DFT results

| crystal | symmetry | theory | remark | magnetization M [μ_B/atom] |
|---|---|---|---|---|
| AgCdGaTe3 | Cc | r2SCAN+rVV10 | - | 0.00 |
| La2Ga2Sn3 | C2/m | r²SCAN | - | 0.00 |
| Li2MgCdP2 | P-4m2 | r²SCAN | - | 0.00 |
| SrCaPb | Pnma | optB86b-vdW | - | 0.00 |
| Ag2Cu2O3 | I4_1/amd | r2SCAN+U | - | 0.00 |
| Th4Si3S | I4/mmm | r2SCAN+rVV10 | - | 0.00 |
| BiSbTe3 | R3m | rev-vdW-DF2 | - | 0.00 |
| Ca2BiO2(AsO4) | Cmc2_1 | r2SCAN+rVV10 | - | 0.00 |
| Hf3Cu4Si4 | Immm | r²SCAN | - | 0.00 |
| LiInO2 | I41/amd | r²SCAN | - | 0.00 |
| SrNiAs2 | Cmcm | r2SCAN+rVV10 | - | 0.00 |
| stannane (SnH4) | C2/c | optB86b-vdW | - | 0.00 |
| silver indium telluride (AgInTe2) | I-42d | r2SCAN+rVV10 | - | 0.00 |
| TiRhAs | Pnma | PBEsol | - | 0.00 |
| MgNiGe | Pnma | r2SCAN+rVV10 | - | 0.00 |
| indium monotelluride (InTe) | R3m | HSE06+D3 | - | 0.00 |
| CaPr2Cu4P4 | C2/m | r²SCAN | 4f moments left out | 0.00 |
| HfSeI | P4_2/mmc | rev-vdW-DF2 | - | 0.00 |
| Mg5Tl2 | Ibam | r²SCAN | - | 0.00 |
| Pb3P4O13 | P-1 | HSE06+D3 | - | 0.00 |
| Ba2HgS3 | Pnma | r2SCAN+rVV10 | - | 0.00 |
| Na2Y2O(BO3)2 | P21/c | r²SCAN | - | 0.00 |
| L12 VPd3 | - | r²SCAN | - | 0.00 |
| NbVB4 | P6/mmm | r²SCAN | - | 0.00 |
| TiVGaN | P6_3mc | r²SCAN | - | 0.00 |
| antiperovskite Sc3TlC | - | r²SCAN | - | 0.00 |
| Mg4TeSe2S | P-4m2 | r2SCAN+rVV10 | - | 0.00 |
| AcPd2Ge2 | C2/c | PBEsol | - | 0.00 |
| NiHfBr6 | P-31c | r2SCAN+U | - | 0.00 |
| Mn3Ru | Cmcm | r²SCAN | - | 0.97 |
| Hf6PtC4 | C2/m | r²SCAN | - | 0.00 |
| Cd2Zn2Te3Se | C2 | HSE06 | - | 0.00 |